Simulation summary

When Mg on Cu's site in CuAl [C2/m] (the 2a Cu site, cell with β = 125°) is calculated with PBEsol + defect scattering theory (remark: not checked against measurements; may not be converged with the cell's size), the isotropic average of the dilute-limit defect resistivity per at.% is 2.42 μΩ cm per at.%. When the reaction Hf(NMe2)4 → C8H23HfN4* + H* (by C-H scission; Hf(NMe2)4 = tetrakis(dimethylamido)hafnium) at a full inhibitor layer of pivalic acid (bound by tBuCOOH → C5H9O2* + ½ H2; 3.8 per nm²), less one molecule per cell, on bare Ru(0001) (1.57 nm² cell) is calculated with r²SCAN+rVV10 (remark: the inhibitors move aside, over an unknown barrier), the interatomic distance between the reacting carbon and hydrogen atoms at the transition state is 1.76 Å, the interatomic distance between the reacting hydrogen and ruthenium atoms at the transition state is 1.75 Å and the interatomic distance between the reacting carbon and ruthenium atoms at the transition state is 2.64 Å. We ran HISS + transition-state theory with a kT/h prefactor on an N vacancy near the Si3N4/polar-GaN interfaces (6.0 Å into the GaN from interface 2, the N face, (000-1), of GaN against Si3N4, total charge +2, reaction: H in the N vacancy → the vacancy + H on a nearby anion) (remark: one path at one site in one model; not checked against measurements) and found that its base-10 logarithm of the zero-point-corrected forward rate in s⁻¹ at 125 °C is -19.7 and its base-10 logarithm of the zero-point-corrected forward rate in s⁻¹ at 400 °C is -6.1. We ran DD-r²SCAN on W on Hf's site next to interstitial O in monoclinic HfO2 [P21/c] (in its lowest form at each charge) (remark: not checked against measurements) and found that its relaxation volume of the defect with charge -1, electron chemical potential at the VBM is -2.6 Å³ and its relaxation volume for q = -1, EF at the CBM is -3.9 Å³. When the conversion of adsorbed Ir(acac)3 and adsorbed atomic oxygen into adsorbed Ir(CH3C(O)CC(CH3)O)(acac)2 and adsorbed OH on Ir(211) (acac: acetylacetonate) is calculated with rev-vdW-DF2 (remark: this method missed its lab check), the ETS − EIS, with the reactants adsorbed separately as the initial state is 1.22 eV. We ran r²SCAN+rVV10//rev-vdW-DF2 on the reaction CH2CHCH* → CHCHCH* + H* on Si-terminated MnP-type RhSi(011) (axes b < a < c) (remark: not checked against measurements) and found that its ΔrE for separately adsorbed species is 0.20 eV. When the reaction Si2H6* → 2 SiH3* on Si-terminated C54-TiSi2(111) precovered with 4.4 CH3CH(CH3)O per nm² (1.36 nm² cell) is calculated with harmonic transition-state theory on rev-vdW-DF2 (remark: this method missed its lab check on clean surfaces' barriers; the layer has a lower arrangement that the search missed; the surface itself rearranges; counts from the reactant's rearranged layer; the top may be too high, as its layer is in a higher form than the reactant's; the search may have missed a lower arrangement of the layer; only an estimate, as no saddle converged), the decadic logarithm of the reactive sticking coefficient at 300 °C in the absence of blocking by the layer is -14.7. We ran PBEsol on V_Pd–V_Si complex in Pd2Si [P-62m] (remark: the same calculation in r2SCAN missed its lab check on diffusion in compounds; may depend on the cell's size; the crystal distorts easily, so it may depend on the cell) and found that its effective energy of formation of the defect at 300 °C, stoichiometric crystal is 2.70 eV. When an interstitial O2 molecule in a-GaZnO with Ga:Zn = 1:5 is calculated with HSE06 (remark: a learned potential made the glass; not checked against measurements, and a related check on crystals missed), the standard deviation over sites beside voids of the effective correlation energy U is 0.26 eV. When Sb on Al's site in CuAu-ordered GaAlAs2 [P-4m2] (an ordered alloy) is calculated with HSE06, the zero-phonon line for hole capture in charge state +1 is 0.93 eV, the lattice reorganization energy λ (h⁺ capture, initial q = +1) is 0.23 eV, the mean phonon energy ħω for hole capture at q = +1 is 27 meV, the lower limit on the Huang–Rhys factor for hole capture by a center of charge +1 is 8.4, the classical hole capture barrier (q = +1) is 0.55 eV and the luminescence peak if a centre of charge +1 captures a hole radiatively is 0.71 eV. When the gas-phase dissociative electron attachment e⁻ + SrMe2 → SrMe + CH3⁻ is calculated with CCSD(T)//ωB97X-D3(BJ) (remark: not checked against measurements), the thermodynamic threshold (T = 0 K) is 1.91 eV. When the elementary step H* + Ti(CH3CH(CH2)CH3)(CH3)Cl2* → CH3CH(CH3)CH3* + Ti(CH3)Cl2* on Al3Ti(110) (Al termination) is calculated with harmonic transition-state theory on rev-vdW-DF2 (remark: this method missed its lab check on barriers), the base-10 logarithm of the per-site forward rate constant in s⁻¹ at 200 °C and unit coverages is 4.1, the base-10 logarithm of the per-site forward rate constant in s⁻¹ at 300 °C and unit coverages is 5.8, the base-10 logarithm of the per-site forward rate constant in s⁻¹ at 400 °C and unit coverages is 6.9 and the common logarithm of the rate constant of the back reaction in s⁻¹ per site, at 300 °C and unit coverages is 1.7. When O-site N with added H close to the a-HfO2/a-InGaZn4O7 interface (2.7 Å into the amorphous InGaZn4O7 from interface 1) is calculated with HISS (remark: one site in one model; includes a wider rearrangement of the stack; the passivant doesn't stay bonded at the defect; not checked against measurements), the energy of reaction for passivation, atoms referenced to H2 molecules, Fermi energy at midgap of a-InGaZn4O7 (negative = exothermic) is -2.07 eV. We ran r²SCAN+rVV10//rev-vdW-DF2 on an adlayer of Cp on Sc/Si-terminated ScSi(010) (axes c < a < b) (1.6 nm² cell) (remark: not checked against measurements; a forced packing, past saturation; lies above a mixture of thinner and denser layers in rev-vdW-DF2) and found that its average formation energy per adsorbate with respect to CH4 and H2 gases, 5.0 adsorbates/nm² is 5.70 eV. When the reaction HfI2* + F* + HI(g) → HfI3* + HF(g) at a top Hf atom (originally bonded to 6 F) on amorphous HfF4 (1.39 nm² cell) is calculated with r²SCAN+rVV10 (remark: not checked against measurements; a state may be metastable; one site of one small amorphous model), the ligand uptake energy (negative = exothermic) is 0.64 eV. We ran r²SCAN on a learned potential's geometries on an extra O atom in amorphous Ta75Si25 (mean over cells) (remark: a learned potential made the glass) and found that its mean hop length along the easiest endless path is 1.4 Å.